Calculated properties

MoWS4, two-dimensional crystal, in-plane uniaxial ε = -0.75%, ⊥ shortest lattice translation by DFT-PBE → strain energy 0.663 meV per atom, uniaxial stress as force per unit width (positive for tension) -0.993 N/m
Cd2HgS3 in P3m1, +2% biaxial strain in the (0001) plane by DFT-PBE → strain energy 5.454 meV per atom, average in-plane normal stress (+ tensile, − compressive) 1.771 GPa
Al3YO6 in #12, -1.2% isotropic strain within the (001) plane by DFT-PBE → strain energy 3.707 meV per atom, average in-plane normal stress (+ tensile, − compressive) -4.043 GPa
Ge3Si in #156, uniaxial [0001] strain of -1.5%, laterally clamped by DFT-PBEsol → strain energy 2.942 meV per atom, stress along the uniaxial loading direction (positive for tension) -2.744 GPa
PtPd2NiSi4 in Pm, +1% uniaxial strain along [100] by MACE-MPA-0 (machine-learned potential) → strain energy 0.756 meV per atom, stress along the uniaxial loading direction (positive for tension) 1.703 GPa
CaMo6S8 in #148, uniaxial [0001] strain of -0.8% by PET-OMat-S (machine-learned potential) → strain energy 0.395 meV per atom, stress along the uniaxial loading direction (positive for tension) -1.010 GPa
Ta3Nb2C5 in R-3m, +1% uniaxial strain along [11-20] by PET-OMat-S (machine-learned potential) → strain energy 1.363 meV per atom, stress along the uniaxial loading direction (positive for tension) 3.783 GPa
Ge3HfO8 in #71, uniaxial [010] strain of +0.75% by PET-MAD-S 1.6 (machine-learned potential) → strain energy 0.681 meV per atom, stress along the uniaxial loading direction (positive for tension) 2.765 GPa
Li2NaH3 in #164, uniaxial [11-20] strain of +2%, laterally clamped by MACE-MPA-0 (machine-learned potential) → strain energy 0.951 meV per atom, stress along the uniaxial loading direction (positive for tension) 1.509 GPa
Sc2LuN3 in #71, uniaxial [001] strain of +2.4% by WC → strain energy 7.832 meV per atom, stress along the uniaxial loading direction (positive for tension) 8.648 GPa
BaZrAl8 in C2/m, +2.4% uniaxial strain along [010] by DFT-r2SCAN (remark: doubtful) → strain energy 2.959 meV per atom
TiO2-II in Pbcn, -1.5% uniaxial strain along [001] by rigid-ion Morse (force field) → strain energy 2.391 meV per atom, stress along the uniaxial loading direction (positive for tension) -4.917 GPa
LiOH in #160, uniaxial [0001] strain of -3% by DFT-r2SCAN → strain energy 2.275 meV per atom, stress along the uniaxial loading direction (positive for tension) -3.209 GPa
CrMoS4 in #187, +2.4% isotropic strain within the (0001) plane by PBE+D3(BJ) → strain energy 15.40 meV per atom, average in-plane normal stress (+ tensile, − compressive) 5.953 GPa
GeSi3 in #156, -2% isotropic strain within the (10-10) plane by DFT (LDA) → strain energy 11.02 meV per atom, average in-plane normal stress (+ tensile, − compressive) -4.416 GPa
TiNb2HfO8 in #35, uniaxial [001] strain of +1.5% by MACE-MPA-0 (machine-learned potential) → strain energy 1.568 meV per atom, stress along the uniaxial loading direction (positive for tension) 2.841 GPa